Computed values

We ran r2SCAN+rVV10 on monoclinic As₆F₄₆Nd₂Xe₅ (space group C2/m, monoclinic) and found that its shear modulus is 6.5 GPa, its Young's modulus of elasticity is 17.3 GPa, its Poisson's ratio is 0.33, its mass density is 3.90 g/cm3, its bulk modulus of elasticity is 17.1 GPa and its A^U is 1.3.
In the lab, Ni3S2 (heazlewoodite, R32) shows a density of 5.82 g/cm³ (directly measured, natural mineral). When Ni3S2 (space group Cmcm) is calculated with r2SCAN, the shear modulus is 54.6 GPa, the Young's modulus of elasticity is 145 GPa, the Poisson's ratio is 0.33, the mass density is 6.57 g/cm3, the bulk modulus of elasticity is 138 GPa and the A^U is 0.55.